titanium at the coincidence-lattice interface between the (0001) face of Ru and the (001) face of TiN, area per solute 1.01 nm², supercell with 16:11 surface cells, rotation angle 4.3°, in-plane strains in TiN of 3.1% and -0.2%; r²SCAN (remark: not checked against measurements; an idealized interface, with no sites tried inside the TiN); surface segregation energy E_seg^surf relative to substitution in bulk Ru, solute on the Ru fracture surface (negative if bound): -0.59 eV
α-PbO2-like TiO2 with Zr occupying 4 of the Ti sites in 8 formula units, single quasi-random supercell, zero stress; DFT-LDA (remark: the same calculation in r2SCAN+rVV10 missed its lab check; the α-PbO2-type cell is partly reconstructed; these methods wrongly put other TiO2 phases below rutile; the α-PbO2-type cell's phonons weren't tested); relative phase energy E − E(rutile): -161.1 meV per formula unit
amorphous InGaZnO4 with an areal OH density of 6.9 groups/nm², reaction O-H* + O-MoO2Cl* → (O)2MoO2* + HCl (later ligand exchange; following O-H* + MoO2Cl2 → O-MoO2Cl* + HCl; the grafted Mo is bonded to one O and one OH of the surface), surface supercell of 1.16 nm²; r2SCAN+rVV10 (remark: one patch of a glass that a learned potential made); transition-state interatomic distance of the H–Cl bond made in the reaction: 1.72 Å; R(O-H) in the transition-state geometry, bond broken: 1.08 Å; R(Mo-Cl) in the transition-state geometry, bond broken: 3.50 Å; lower-bound estimate of the transition structure's imaginary frequency: 46 cm-1
the reaction SiHOC(CH3)(CHC(CH3)(O))* → SiOC(CH3)(CHC(CH3)(O))* + H* on Rh(111); r2SCAN+rVV10//rev-vdW-DF2 (remark: the same calculation in rev-vdW-DF2 missed its lab check; the slab's lower magnetic state isn't used); forward barrier E_a,fwd, referenced to the adsorbed reactant: 0.17 eV
clean copper (111) surface, H2O adsorbed on a full inhibitor layer of ethanethiol (bound by EtSH → C2H5S* + ½ H2; 6.1 per nm²), supercell area of 1.48 nm²; transition-state theory on rev-vdW-DF2//r2SCAN+rVV10 (remark: r2SCAN+rVV10 missed its lab check on layers' densities and losses); log10[k_des,mol (s⁻¹)] at 450 °C: 13.2
3C-SiC (F-43m), B on C's site, charge -1, no free-carrier scattering, 1e20 defects/cm³; r2SCAN + T-matrix and Boltzmann transport (remark: this method missed its lab check on dopants that give free carriers; the change in the bonds probably reaches beyond the atoms calculated); avg. phonon-defect scattering rate (ΔM only, f = 2 THz): 0.00012 ns⁻¹; avg. phonon-defect scattering rate (ΔM only, f = 3 THz): 0.00061 ns⁻¹; avg. phonon-defect scattering rate (ΔM only, f = 4 THz): 0.0020 ns⁻¹; avg. phonon-defect scattering rate (ΔM only, f = 6 THz): 0.011 ns⁻¹; avg. phonon-defect scattering rate (ΔM only, f = 8 THz): 0.049 ns⁻¹; avg. phonon-defect scattering rate (ΔM only, f = 12 THz): 0.079 ns⁻¹
C2H4* on C-precovered Ir(111), 3.9 C nm⁻², A = 1.03 nm²; optB88-vdW//rev-vdW-DF2 (remark: the same calculation in rev-vdW-DF2 missed its lab check on clean surfaces; the search may have missed a lower arrangement of the layer); ΔE_ads (negative for stable adsorption): -1.12 eV; ΔE_ads relative to the clean surface (positive = weaker adsorption): 0.23 eV
Cu1 Sb3 Zr5 (P6_3/mcm), structure optimized with r2SCAN; HSE06 + Boltzmann transport with a constant mean free path (remark: the same calculation in r2SCAN missed its lab check; so anisotropic that a polycrystal's value can lie far from the mean); apparent carrier density 1/(e·abs(⟨R_H⟩)) at 295 K: 1.54 ×10²² cm⁻³; μ_H(295 K) per nm of mean free path: 1.71 cm² V⁻¹ s⁻¹
β-ZrF4(100), ligand transfer F* + GeCl4 → Cl* + GeFCl3, which hands Cl to a top Zr atom (originally bonded to 6 F), 1.54 nm² cell; transition-state theory on rev-vdW-DF2//r2SCAN+rVV10 (remark: r2SCAN+rVV10 missed its lab check on barriers; the products lie above the transition state); log10 of the rate of passing over the activation barrier in s⁻¹ per available site, gas reactant at 1 Torr, 150 °C: -4.4; log10 of the rate of passing over the activation barrier in s⁻¹ per available site, gas reactant at 1 Torr, 250 °C: -3.6; log10 of the rate of passing over the activation barrier in s⁻¹ per available site, gas reactant at 1 Torr, 350 °C: -2.9; log10 of the rate constant (s⁻¹) from the adsorbed state at 150 °C: 3.6; log10 of the rate constant (s⁻¹) from the adsorbed state at 250 °C: 5.1; log10 of the rate constant (s⁻¹) from the adsorbed state at 350 °C: 6.2
reaction [CH3][N]1[Si]2[N]([CH3])[C]12[CH3]* → cyclo[C(CH3)(NCH3)N(CH3)Si]* on Ru(10-11); r2SCAN+rVV10//rev-vdW-DF2 (remark: the same calculation in rev-vdW-DF2 missed its lab check; a bond is so stretched that an adsorbate may be little more than its pieces; further bonds break past the saddle); forward barrier E_a,fwd, referenced to the adsorbed reactant: 0.30 eV
MoHOF3 on Mo(110); rev-vdW-DF2 (remark: some starts fell apart, so it may be short-lived); minimum Mo-Mo bond length between adsorbate and surface: 2.51 Å; d_min(F–Mo), adsorbate F to surface Mo: 2.12 Å; d_min(H–Mo), adsorbate H to surface Mo: 1.93 Å; d_min(O–Mo), adsorbate O to surface Mo: 2.07 Å; r_max(Mo–F), adsorbate-internal bonds: 2.11 Å; Mo–H bond length in the adsorbate: 1.85 Å
HCO* → CO* + H* on the Al-terminated Al3Ta(110) surface; optB88-vdW//rev-vdW-DF2 (remark: the same calculation in rev-vdW-DF2 missed its lab check); forward barrier E_a,fwd, referenced to the adsorbed reactant: 1.11 eV
oxygen vacancy (V_O) close to the interface between amorphous SiO2 and amorphous InGaZnO4, 2.2 Å into the amorphous InGaZnO4 from interface 2, total charge 0, reaction: the O vacancy + H2 → 2 H on its cations; RPBE (remark: one path at one site in one model; an end point may not be fully relaxed; the products have a lower arrangement; not checked against measurements); barrier height for the reverse reaction: 1.07 eV; reaction energy, ΔE: -0.02 eV
CrB-type CaSi (Cmcm), r2SCAN structure, axes c < a < b; r²SCAN; areal ballistic conductance for transport normal to the (111) plane: 0.273 ×10¹⁵ S/m²
bare (100) face of TiN, reaction [C4H10N]* + Ru(tmm)(CO)3 → [C4H10N]Ru(tmm)(CO)2* + CO (Ru(tmm)(CO)3 = tricarbonyl(trimethylenemethane)ruthenium) at a full inhibitor layer of butylamine (bound by BuNH2 → C4H10N* + ½ H2; 5.6 per nm²), less one molecule per cell,, supercell area of 1.78 nm²; r2SCAN+rVV10 (remark: not checked against measurements); E(adsorbed products) − E(separated reactants): 1.31 eV
gaseous RhH2F⁻, anion of: fluorodihydridorhodium; ωB97M-V//ωB97X-D3(BJ); ground-state multiplicity: 2